Simulation summary

Crystal & Space group & Case & Theory & E_strain [meV atom⁻¹] & Shear stress [GPa] \\
\hline
PbSrHf2O6 & Pmm2 & +0.75% shear strain between [010] and [100] & SevenNet-l3i5 (machine-learned potential) & 0.191 & 0.565 \\